Within LDA on r²SCAN geometries, the coherent twin boundary with (101̄1) as the twin plane in Os (P6₃/mmc) (remark: not checked against measurements) is found to have a fault energy per unit area of 820 mJ/m².

Fᵢ–F_O in InGaZnO₄ (P2/m) (Ga and Zn ordered in rows, charge +1, spin 1/2, on the O site with 2 Ga and 2 Zn at a mean 1.99 Å, about C1 symmetry, nucleus: O with 1 Ga at 1.90 Å and 2 Zn at 2.00 to 2.02 Å, 2.29 Å from the atom with the most spin) was studied in r²SCAN on HSE06 geometries, where its eQV_zz/h at the ¹⁷O nucleus equals -5.59 MHz and its site spin magnetisation (Voronoi-cell integration) equals 0.419 electrons.

the gas-phase reaction Rh(acac)(C2H4)2 → Rh(C2H4)2 + acac (acac: acetylacetonato) was studied in a collision-limit estimate on PBE0-D3(BJ) (remark: not checked against measurements), where its log10 of the upper-bound first-order rate constant (s⁻¹) in the high-pressure limit at 200 °C equals -17.3, its log10 of the upper-bound first-order rate constant (s⁻¹) in the high-pressure limit at 300 °C equals -10.5 and its log10 of the upper-bound first-order rate constant (s⁻¹) in the high-pressure limit at 400 °C equals -5.8.

Within transition-state theory on optB88-vdW//r²SCAN+rVV10 (no better than guessing on published processes), the initial uptake of tetrakis(dimethylamido)hafnium after the inhibitor bis(dimethylamino)dimethylsilane (100 Pa; a layer with a one-molecule gap in each cell wherever it stays) on Cu₂O(100) at a bridging OH coverage of 5.6 nm⁻² (a proxy for the native oxide on Cu) versus amorphous HfO₂ at a surface OH coverage of 6.7 nm⁻² (precursor at 10 Pa) (remark: r2SCAN+rVV10 missed its lab check on sticking probabilities; first steps on ideal surfaces, not a film's selectivity; one patch of a glass that a learned potential made; this approach missed its lab check on selectivity; uptake on HfO2 may be too high; uptake on oxidised Cu may be too high) is found to have an orders of magnitude in uptake-rate ratio, oxidized Cu over HfO₂, at 150 °C of 0.0, an orders of magnitude in uptake-rate ratio, oxidized Cu over HfO₂, at 250 °C of 0.0 and an orders of magnitude in uptake-rate ratio, oxidized Cu over HfO₂, at 350 °C of 0.0.

H⁻ formation from gaseous InH(NH₃) by electron-induced ion-pair dissociation, leaving In(NH₃)⁺ was studied in B2GP-PLYP-D3(BJ)//ωB97X-D3(BJ) (remark: not checked against measurements), where its reaction threshold energy from thermochemistry at 0 K equals 6.83 eV.

Within DD-PBE0 on HSE06 geometries, Feᵢ in baddeleyite-type HfO₂ (charge +2, spin 2, about Ci symmetry) is found to have a summed spin population Σρ(Fe) of 3.60 electrons, a summed spin population Σρ(Hf) of -0.03 electrons and a summed spin population Σρ(O) of 0.43 electrons.

the acid ionization reaction C₂H₇O₇P₂⁻(aq) ⇌ H⁺(aq) + C₂H₆O₇P₂²⁻(aq) (ligand, in any protonation state: 1-hydroxyethane-1,1-diphosphonate) was studied in LC-ωPBE-D3(BJ)/SMD//B3LYP-D4 with no outer waters and a literature proton hydration energy (remark: the same calculation in ωB97M-V/SMD missed its lab check; the method's mean absolute error on like measurements is 3.8 log units), where its −log₁₀ K_a (T = 25 °C) equals 7.7.

a pair of neutral Mg and Au atoms in vacuum (lowest electronic state found, classical scattering by the repulsive part of the potential, by centre-of-mass energy) was studied in scalar-relativistic MP2 (remark: not checked against measurements), where its momentum transfer cross-section σ_mt at a collision energy of 100 eV equals 3.97 Å² and its momentum transfer cross-section σ_mt at a collision energy of 300 eV equals 2.40 Å².